With r²SCAN+rVV10, we obtain for the reaction Br* + H* → HBr(g) (recombinative desorption) at the two atoms of one dimer (Si-Br and Si-H) on Si(001) 2x1 (rest of the surface covered with Cl) (2.36 nm² cell) a zero-point correction to the reaction energy (to the separated products) of -0.09 eV.